MS-PBEl predicts that GeTiTe3 (R-3, No. 148) (remark: doubtful) has a spin polarisation near the Fermi level of 66.56 %.
DFT (PBEsol) gives a (100)-oriented film of PdAu4In (~9 Å thick, indexed on the ordered crystal's axes, outermost Au replaced by Ni) a spin polarisation near the Fermi level of -8.06 % and a largest on-site spin moment of 0.058 Bohr magnetons.
vdW-DF2 gives a (110)-oriented film of LiCaCoH6 (approximately 9 Å thick, with Cl on the outermost H sites) (remark: doubtful) a spin polarisation near the Fermi level of 36.01 % and a largest on-site spin moment of 0.521 Bohr magnetons.
DFT (r2SCAN) predicts that Ti substituting for Hf in HfZrZn4 (F-43m) (1 in 4) has a spin polarisation near the Fermi level of -7.94 %.
DFT (r2SCAN) predicts that the (110) surface of Sc5Co4Ga (P4/mmm) (8.8 Å film) (remark: doubtful) has a spin polarisation near the Fermi level of -18.91 %.
AM05 gives As-site Pb (next to 1 As, 2 Co and 1 Fe) in FeCoAs4 (P2/m, No. 10) (1 in every 16 substituted) a spin polarisation near the Fermi level of 3.04 %, a net μ_spin per cell of 0.496 Bohr magnetons and a largest on-site spin moment of 0.162 Bohr magnetons.
DFT (r2SCAN) gives a neutral Fe vacancy in FeIn2O4 (I41/amd) (28-atom cell) a spin polarisation near the Fermi level of -98.46 %, a net μ_spin per cell of 14 Bohr magnetons and a largest on-site spin moment of 3.882 Bohr magnetons.
DFT (r2SCAN) predicts that Mn2ZnGa(110) surface (Fm-3m, No. 225) (4.1 Å slab) (remark: doubtful) has a spin polarisation near the Fermi level of -54.06 %.
DFT (r2SCAN) gives Mg4MnNi7 (P2/m, No. 10) (dopants far apart) (remark: doubtful) a spin polarisation near the Fermi level of -7.92 % and a net μ_spin per cell of 9.316 Bohr magnetons.
DFT (r2SCAN) predicts that Co-site Ni in Co2ZnGe (P4/mmm, No. 123) (1 in every 16 substituted) has a spin polarisation near the Fermi level of 5.37 %, a net μ_spin per cell of 8.721 Bohr magnetons and a largest on-site spin moment of 0.826 Bohr magnetons.
hybrid DFT (HSE06) gives the (10-10) surface of Fe5Sn (P-3m1) (3.5 Å film) (remark: doubtful) a spin polarisation near the Fermi level of 18.25 %.
HSE12 predicts that Al-site Fe in gamma-titanium aluminide (12.5% Fe doping) has a spin polarisation near the Fermi level of 19.03 %, a net μ_spin per cell of 5.736 Bohr magnetons and a largest on-site spin moment of 3.259 Bohr magnetons.
DFT (PBEsol) gives the (110) surface of MnCu2Ga (Fm-3m) (4.1 Å film) (remark: doubtful) a spin polarisation near the Fermi level of -16.36 %.
DFT (PBEsol) predicts that ScMnFe2C (P4/mmm, No. 123) (remark: doubtful) has a spin polarisation near the Fermi level of -28.17 %.
DFT (PBEsol) predicts that EuHg(110) surface (Pm-3m, No. 221) (8.1 Å slab) has a spin polarisation near the Fermi level of 49.29 % and a largest on-site spin moment of 6.928 Bohr magnetons.
DFT (PBEsol) gives the (100) surface of YFe2BSi (I4mm) (3.7 Å film) (remark: doubtful) a spin polarisation near the Fermi level of -13.28 %.